Within GGA-PBEsol, In2IrLi (Fm-3m, #225) is found to have a density of states within about 0.2 eV of the Fermi level of 0.361 states/eV per atom, a mean Fermi velocity of 8.999 10⁵ m/s, a shear modulus (Hill average) of 43.85 GPa, a Young's modulus (Hill average) of 117.2 GPa, an elastic constant C11 of 144.3 GPa and an elastic constant C12 of 107.8 GPa. MoN2Nb (P-3m1, #164) ([1-100]–[0001] shear strain: +1.5%) was studied in GGA-PBEsol, where its mean distance to the nearest neighbour equals 2.168 Å, its shortest distance from Nb to its first shell of neighbours equals 2.190 Å and its longest distance from Nb to its first shell of neighbours equals 2.215 Å. LiNaNbS6V (R3, #146) was studied in MACE-MPA-0 (machine-learned potential), where its volume equals 21.7 Å³ per atom. IrNi3Si4 (Pm) was studied in MACE-MPA-0 (machine-learned potential) (remark: without LO-TO splitting), where its top optical phonon equals 393 cm⁻¹.